CuAu-ordered AlAs2Ga, -1.5% (100) biaxial strain by PBEsol -> calculated direct gap E_g,dir 0.967 eV
RbNa2SbO4 (I-42m) by PBEsol -> calculated direct gap E_g,dir 2.695 eV
Mg3O4Zn (Pmmm), at p = 12 GPa by PBEsol+D3(BJ) -> calculated direct gap E_g,dir 3.967 eV
CaF4Sr (R-3m) by PBEsol+D3 -> calculated direct gap E_g,dir 7.138 eV
LT-GePtTi, +3% (110) biaxial strain by HSE06 -> calculated direct gap E_g,dir 2.236 eV
Cd3MgSeTe3 (Pmm2) by PBE0-1/3 -> calculated direct gap E_g,dir 2.925 eV
CsZn2BO3Cl2 (R32), -1% biaxial strain in the (0001) plane by HSE06 -> calculated direct gap E_g,dir 5.963 eV, energy relative to the unstrained structure 1.446 meV atom⁻¹, average of the two in-plane principal stresses (tension taken as positive) -0.986 GPa
BiSb3STe5 (Pm), -1.2% uniaxial strain along [001] by HSE06+D3(BJ) -> calculated direct gap E_g,dir 0.451 eV
CaK2S4Zr (P2/m) by GW (G0W0@HSE06) -> calculated direct gap E_g,dir 2.817 eV
GaPt2SbZr2 (I-42d), at p = 4 GPa by TASK -> calculated direct gap E_g,dir 1.425 eV
NOSe2 (P-1), at p = 1 GPa by SCAN+rVV10 -> calculated direct gap E_g,dir 1.326 eV
I4Na2Pb (Cmmm), +2.4% (001) biaxial strain by r2SCAN -> calculated direct gap E_g,dir 3.495 eV